Simulation summary

PtHfSi (space group Pnma), neutral Pt_Si, 24-atom cell, from the pure elements | PET-OMat-S (machine-learned potential) | formation energy 0.78 eV